Simulation summary

GaAl(PO4)2 (P3_121, no. 152) by r²SCAN → net spin moment 0.0 μ_B/atom
PaV3O6 (R3, no. 146) by r2SCAN+rVV10 → net spin moment 0.2 μ_B/atom
half-Heusler ZrRhBi by r²SCAN → net spin moment 0.0 μ_B/atom
triclinic Sr2V2O7 by r2SCAN+U → net spin moment 0.0 μ_B/atom
K2PbF4 (P2_1/c, no. 14) by r²SCAN → net spin moment 0.0 μ_B/atom
Ti3MoC4 (R-3m) by r²SCAN → net spin moment 0.0 μ_B/atom
SrIr2In5 (Immm, no. 71) by r²SCAN → net spin moment 0.0 μ_B/atom
CaC5H2O4N2·H2O (P2_1/c, no. 14) by r²SCAN → net spin moment 0.0 μ_B/atom
Ca4MgO5 (C2/m) by r²SCAN → net spin moment 0.0 μ_B/atom
Pd4B (C2/c, no. 15) by r²SCAN → net spin moment 0.0 μ_B/atom
FeO (C2/c) by HSE06 → net spin moment 0.0 μ_B/atom
Ni2SbTe (P-6m2, no. 187) by r²SCAN → net spin moment 0.0 μ_B/atom
BaLu2O4 (Pnma, no. 62) by r2SCAN+rVV10 → net spin moment 0.0 μ_B/atom
ScTiO (P4/nmm, no. 129) by r²SCAN → net spin moment 0.0 μ_B/atom
YTaSi (P4/nmm, no. 129) by r²SCAN → net spin moment 0.2 μ_B/atom
Ni13Ga9 (C2/m, no. 12) by r²SCAN → net spin moment 0.0 μ_B/atom
CaCo4(TeO3)4Cl2 (C2/c) by r2SCAN+U+rVV10 → net spin moment 0.0 μ_B/atom
half-Heusler LiCaP by r²SCAN → net spin moment 0.0 μ_B/atom
Zn3In2Te6 (R3) by HSEsol → net spin moment 0.0 μ_B/atom
TiRu5Si4 (R-3m) by r²SCAN → net spin moment 0.0 μ_B/atom
Mn2Fe3Ga3 (Pmmm, no. 47) by r²SCAN → net spin moment 1.7 μ_B/atom
ThMn2Ge2 (I4/mmm, no. 139) by r²SCAN → net spin moment 0.0 μ_B/atom
Ba2MoO5 (P1, no. 1) by HSE06 → net spin moment 0.0 μ_B/atom
In4Te3 (Pnnm, no. 58) by r2SCAN+rVV10 → net spin moment 0.0 μ_B/atom
CaMgSn2O6 (P4/mmm) by r²SCAN → net spin moment 0.0 μ_B/atom
PbCu2S3 (Cmc2_1, no. 36) by r²SCAN → net spin moment 0.0 μ_B/atom
Ho2PdO4 (Cmce, no. 64) by r2SCAN+rVV10 (remark: 4f moments left out) → net spin moment 0.0 μ_B/atom
LaHfRh (P4/nmm, no. 129) by r²SCAN → net spin moment 0.0 μ_B/atom
NaCa2 (P4/nmm, no. 129) by r²SCAN → net spin moment 0.0 μ_B/atom
Y2Pt2O7 (Fd-3m, no. 227) by r²SCAN → net spin moment 0.0 μ_B/atom
raspite (PbWO4) by r2SCAN+U → net spin moment 0.0 μ_B/atom
CeNiGa6 (P4/mmm, no. 123) by r²SCAN (remark: the magnetic order is undecided) → net spin moment 0.0 μ_B/atom